Simulation summary

| formula | space group | system | method | remark | result |
|---|---|---|---|---|---|
| SrIn2SnO6 | R3, no. 146 | Rb_Sr, substituted fraction x = 1/4 | PBEsol | - | net spin moment of the cell 1 μB; largest spin moment on one atom 0.156 μB |
| Mg4Sn3 | Immm, no. 71 | - | HSE06 | doubtful: it includes the strain energy of another functional's geometry | energy of formation -0.10 eV/atom |